Calculated properties

At the PBE0-D3(BJ)/SMD//B3LYP-D4 level, the aqueous cleavage of the Si-H bond of SiH(OH)2-H by F⁻ (3 further explicit waters, etchant at 1 mol/L, associative path) (remark: this method missed its lab check; in ωB97M-V/SMD it lies below a neighboring minimum, so is no barrier from that side) shows a ΔG(TS3, H transfer) vs. separated reactants at 25 °C of 38.7 kJ mol⁻¹.
According to r²SCAN, an In atom (bonded to 5 O; 3.29 Å from the defect) at an O vacancy holding two H (charge +2; as one H on metal and a hydroxyl; the missing O was bonded to 1 In, 1 Ga and 1 Zn; nearest metals Ga at 1.7 Å, In at 2.3 Å, Zn at 2.4 Å, In at 3.3 Å and Zn at 3.4 Å) in a-In–Ga–Zn–O with cation ratio In:Ga:Zn = 2:1:2 (remark: such values missed their lab check, which had only other elements; a learned potential made the glass) has a QCC C_Q for In-115 of 101 MHz and an electric field gradient asymmetry parameter of 0.87.
At the r2SCAN+rVV10 level, the non-polar Pbcn phase of HfO2 with 6.25% of the cations replaced by Y and 6.25% by Nb (on a (001) polar-phase template at 0% epitaxial strain, in its own energetically favored orientation, one Hf28Y2Nb2O64 quasirandom configuration) shows an average effective coordination number of Y of 5.9, an average bond distance of Y to its bonded neighbors of 2.236 Å, an average effective coordination number of Hf of 5.8, an average bond distance of Hf to its bonded neighbors of 2.090 Å, an average effective coordination number of Nb of 5.5 and an average bond distance of Nb to its bonded neighbors of 1.990 Å.
At the r2SCAN+rVV10 level, wurtzite AlN with Mg on 16.7% of the cation sites and Si on 16.7% of the cation sites ((0001) film at -1% biaxial strain, one quasi-random Al32Mg8Si8N48 cell, uniform polarization reversal through the layered hexagonal structure) (remark: not checked against measurements) shows an energy barrier for polarization reversal of 504.7 meV per formula unit, an E_reversed − E_initial (dopants fixed in place) of 0.9 meV per formula unit and a spontaneous polarisation along c, taken as half the switched charge of 139.2 μC cm⁻².
At the r2SCAN + transition-state theory with a kT/h prefactor level, a single nitrogen vacancy near the interface of fully strained Al0.5Ga0.5N on (0001)-oriented GaN (1.0 Å into the Al0.5Ga0.5N from interface 1, the Ga face, (0001), of GaN against Al0.5Ga0.5N, total charge +2, reaction: H in the N vacancy → the vacancy + H on a nearby anion) (remark: one path at one site in one model; not checked against measurements) shows a log10 of the ZPE-corrected forward rate constant in s⁻¹ at 125 °C of -16.4 and a log10 of the ZPE-corrected forward rate constant in s⁻¹ at 400 °C of -4.2.
According to GGA-PBEsol, the non-polar Pbcn phase of HfO2 with 12.5% of the cations replaced by Sc and 6.25% by Mo (stress-free, Hf26Sc4Mo2O64 SQS supercell, one configuration) (remark: not checked against measurements) has a calculated Eg (counting any defect levels) of 2.26 eV.
According to rev-vdW-DF2, Ni-doped Ru(10-11) (one substitutional dopant, site 2.3 Å below the surface) (remark: this method missed its lab check on pure metals) has a substitutional incorporation energy of Ni from its ferromagnetic elemental solid, with the displaced Ru placed in solid Ru of 0.54 eV and a segregation energy relative to the equivalent site 4.4 Å below the surface (negative if this site is favored) of 0.16 eV.
According to detailed balance with unit sticking on optB88-vdW//rev-vdW-DF2, C2H6 on the (100) surface of rhodium (remark: the same calculation in rev-vdW-DF2 missed its lab check on binding energies) has a log10 of the rate constant for desorption in s⁻¹ at 200 °C of 10.5, a log10 of the rate constant for desorption in s⁻¹ at 300 °C of 11.0 and a log10 of the rate constant for desorption in s⁻¹ at 400 °C of 11.4.
At the HSE06 level, a hydrogen–selenium defect pair (H_i–Se_Si) in c-Si (charge 0, spin 1/2, about C3v symmetry, nucleus: Si with 4 Si at 2.35 to 2.36 Å, 3.86 Å from the atom with the most spin, mean of 3 alike) (remark: the cell is far too small for this state; the isotropic part lacks core polarization) shows an eigenvalue of A(²⁹Si) closest to zero of -19.9 MHz, a median-magnitude eigenvalue of A(²⁹Si) of -20.2 MHz and a ²⁹Si A-tensor eigenvalue of greatest magnitude of -22.0 MHz.
At the r²SCAN level, a Zn atom (bonded to 4 O; 3.06 Å from the defect) at an O vacancy with one H 3.6 Å away (charge -1; as H on metal; the missing O was bonded to 3 In; the metals nearest to the vacant site are Ga at 1.7 Å, In at 1.7 Å, In at 2.3 Å, In at 3.1 Å and In at 3.1 Å) in a-In–Ga–Zn–O with cation ratio In:Ga:Zn = 3:1:1 (remark: such values missed their lab check; a learned potential made the glass; it may ionize in a larger cell; metals trap two of the electrons, and in HSE06 such forms are almost never as stable as charge +1) shows an electric quadrupole interaction constant C_Q(⁶⁷Zn) of 17.1 MHz and an electric field gradient asymmetry parameter of 0.55.
According to HSE06 on r2SCAN geometries, an In atom (bonded to 4 O; to 5 O without the defect; 2.41 Å from the defect) at an O vacancy with one H 2.0 Å away (charge -1; as H on metal; the missing O was bonded to 3 In and 1 Ga; the metals nearest to the vacant site are Ga at 1.8 Å, In at 1.8 Å, In at 2.2 Å, In at 2.4 Å and Ga at 3.8 Å) in a-In–Ga–Zn–O with cation ratio In:Ga:Zn = 3:2:1 (remark: such values missed their lab check, which had only other elements; a learned potential made the glass; it may ionize in a larger cell; metals trap two of the electrons, and in HSE06 such forms are almost never as stable as charge +1) has a QCC C_Q for In-115 of 189 MHz.
At the LAK on r2SCAN geometries level, a metal with a share of the trapped electrons at an O vacancy holding one H (charge -1; with two electrons trapped on metals) in a-In–Ga–Zn–O with cation ratio In:Ga:Zn = 2:1:3 (remark: such values missed their lab check; a learned potential made the glass; most sites may ionize in a larger cell; some sites aren't minima in HSE06; some sites include a lasting rearrangement of the glass; most sites are probably less stable than at charge +1) shows a ⁶⁷Zn QCC magnitude (C_Q), avg. of 10 sites where the metal is Zn of 22.4 MHz, a ⁶⁷Zn NMR quadrupolar coupling magnitude abs(C_Q), lowest of 10 Zn sites of 13.0 MHz, a largest absolute ⁶⁷Zn NQCC (C_Q) of 10 sites with Zn in that position of 39.2 MHz and a 1σ spread in the magnitude of C_Q(⁶⁷Zn) across 10 Zn sites of 8.3 MHz.
At the ωB97M-V/SMD//B3LYP-D4 level, the rupture of the Si–N linkage upon HF2⁻ attack on Si(NH2)3–NH2 (a molecular model of silicon nitride) in aqueous media (1 explicit waters beyond the reactants, c(etchant) = 1 mol/L, associative) (remark: this method missed its lab check; with so few waters the barrier may be far off; ωB97M-V's Si-N barriers are far below those from measured etch rates) shows an activation free energy at 25 °C (largest rise from the reactants or any earlier minimum) of 56.4 kJ mol⁻¹, a log10 of the reaction rate per bond in 1/s from the Eyring equation at 25 °C with 1 M etchant of 2.9 and a log_10 of the second-order transition-state theory rate constant per bond in M⁻¹ s⁻¹ (25 °C, dilute limit) of 2.9.
According to HSE06 ΔSCF on r2SCAN geometries, indium-site technetium (TcIn) in cubic InP (space group F-43m, #216) (charge 0, atom: P with 1 Tc at 2.30 Å and 3 In at 2.60 Å, 2.3 Å from the defect) (remark: such values missed their lab check, which had only other elements; one k-point can split like atoms by about 0.3 eV) has a P 2p binding energy shift with respect to the pristine bulk of 0.11 eV.
At the optB88-vdW on rev-vdW-DF2 geometries level, an ordered monolayer of the carboxylic acid C13H26O2 (R-COOH → RCOO* + ½ H2, R = dodecyl) on bare TiC(100) (5.36 molecules per nm², 1 per cell) (remark: this kind of calculation missed its lab check; such changes were mostly too negative; noisy by about 0.05 eV) shows a work-function modification Δϕ due to the coating of -0.34 eV.
At the r²SCAN level, a-In-W-O (In:W = 5:1) containing an H_i defect (structure 1, 165 atoms per cell, EF = EC, μ = ½E(H2)) (remark: a learned potential made the glass; not checked against measurements; includes a lasting rearrangement of the glass) shows a ΔEf of OH adjacent to two trapped electrons at its lowest-energy site (q = -1) of -0.47 eV.